We ran DD-PBE0 on HSE06 geometries on Ba on Hf's site next to interstitial Cu in monoclinic HfO2 [P21/c] (charge +1, spin 1, about C1 symmetry, nucleus: O with 1 O at 2.04 Å and 4 Hf at 2.14 to 2.75 Å, 4.88 Å from the atom with the most spin) and found that its ¹⁷O isotropic hyperfine coupling constant is -39.7 MHz, its ¹⁷O anisotropic hfi parameter (A∥ − a)/2 is -42.4 MHz, its quadrupolar coupling constant χ of oxygen-17 is -7.12 MHz and its Voronoi spin population of the atom is 0.509 electrons.

We ran r2SCAN on r2SCAN+rVV10 geometries on a C atom (in C6H5CoO; bonded to H, 2 C and Co, and to Cu of the surface; one of 2 alike) of the adsorbed product of the step CoCp(CO)2 → Co(C5H5)(CO)* + CO* on clean Cu(110) (coverage 0.93 per nm²) (remark: the product may have lower forms) and found that its initial-state Bader charge of C (no core hole) is -0.24 e, its final-state partial charge on C from Bader analysis, including the charge of the core hole is -1.25 e and its Bader electrons gained by the adsorbate upon core-hole creation (overestimates the charge transfer) is 0.76.